Simulation summary

- GaZr36Ge17N18 [P-6m2]: r2SCAN meta-GGA net magnetic moment μ 0.00 μB per atom